Calculated properties

r2SCAN+rVV10 run on NaCl-type ZnO with Cd substituting 8.33% of the cations, stress-free, Zn44Cd4O48 SQS supercell, one configuration finished: volume per cation site = 19.81 Å³
r2SCAN+rVV10 run on Pca21-phase ZrO2 doped with 12.5% Y and 6.25% Ti (cation-site basis) and containing 3.12% compensating O vacancies (O-site basis), zero pressure, single Zr26Y4Ti2O62 SQS realization, lowest switching path found with all atoms free to move independently, 32 f.u. (remark: the polar phase is strongly distorted) finished: volume per cation site (at the transition state) = 34.32 Å³, calculated band gap (at the transition state) = 3.4 eV
r2SCAN+rVV10 run on Al0.75Sc0.25N with 8.33% cation-site In doping in the layered-hexagonal (h-BN-type) phase, layers held planar, stress-free, Al32Sc12In4N48 SQS supercell, one configuration finished: volume per cation site = 22.03 Å³, c/a ratio = 1.260
r2SCAN+rVV10 run on co-substituted layered hexagonal GaN (no buckling allowed) with Be at a cation fraction of 2.08% and O at an anion fraction of 2.08%, stress-free, Ga47BeN47O SQS supercell, one configuration finished: volume per cation site = 22.14 Å³, c/a ratio = 1.437
r2SCAN+rVV10 run on polar Pca2₁ ZrO2 containing Sc on 6.25% of cation sites together with compensating O-site vacancies on 1.56% of O sites, (111) thin film under -2% biaxial strain, one quasirandom Zr30Sc2O63 supercell finished: volume per cation site = 33.14 Å³, mean polar displacement of the anions from their fluorite sites = 0.285 Å, mean in-plane stress (positive if tensile) = -7.9 GPa
r2SCAN+rVV10 run on AlN with 6.25% cation-site Ge doping compensated by 2.08% cation-site vacancies in the layered-hexagonal (h-BN-type) phase, layers held planar, stress-free, Al44Ge3N48 SQS supercell, one configuration finished: volume per cation site = 19.49 Å³, c/a ratio = 1.265
r2SCAN+rVV10 run on monoclinic (P21/c) HfO2 with Mg on 3.12% of the cation sites and compensating vacancies on 1.56% of the O sites, clamped to the polar phase's (001) plane at +3% biaxial strain, in its own lowest orientation, one quasi-random Hf31MgO63 cell finished: volume per cation site = 34.77 Å³, mean in-plane stress (positive if tensile) = 4.0 GPa
r2SCAN+rVV10 run on polar Pca2₁ HfO2 containing Sc on 6.25% of cation sites together with compensating O-site vacancies on 1.56% of O sites, (001) thin film under +3% biaxial strain, one quasirandom Hf30Sc2O63 supercell finished: volume per cation site = 34.60 Å³, mean polar displacement of the anions from their fluorite sites = 0.236 Å, mean in-plane stress (positive if tensile) = 11.7 GPa
r2SCAN+rVV10 run on polar orthorhombic (Pca21) ZrO2 with Ge on 6.25% of the cation sites, (001) film at +1% biaxial strain, one quasi-random Zr30Ge2O64 cell, uniform polarization reversal with oxygen crossing the cation planes, through Pbcm finished: volume per cation site (at the transition state) = 33.25 Å³, calculated band gap (at the transition state) = 3.8 eV
r2SCAN+rVV10 run on polar Pca2₁ Hf0.5Zr0.5O2 containing Y on 6.25% of cation sites together with compensating O-site vacancies on 1.56% of O sites, ε = -3% (biaxial), (111) film, Hf15Zr15Y2O63 SQS supercell, uniform P reversal, oxygen moving across the cation planes via a Pbcm structure finished: volume per cation site (at the transition state) = 32.18 Å³, calculated band gap (at the transition state) = 3.7 eV
r2SCAN+rVV10 run on Hf0.5Zr0.5O2:Ti (Pca2₁, Ti on 6.25% of cation sites), ε = -1% (biaxial), (001) film, Hf15Zr15Ti2O64 SQS supercell, uniform P reversal, oxygen moving across the cation planes via a Pbcm structure finished: volume per cation site (at the transition state) = 32.24 Å³, calculated band gap (at the transition state) = 3.5 eV
r2SCAN+rVV10 run on polar Pca2₁ Hf0.5Zr0.5O2 containing Gd on 6.25% of cation sites together with compensating O-site vacancies on 1.56% of O sites, (111) film, +3% biaxial strain, one Hf15Zr15Gd2O63 SQS, lowest-barrier unconstrained switching path found, 32 f.u. (remark: 4f levels left out) finished: volume per cation site (at the transition state) = 34.82 Å³, calculated band gap (at the transition state) = 3.9 eV